Compound, Symmetry, Theory, ε(0)
ordered Al0.75In0.25N, C2/m, DFT-PBE, 37.8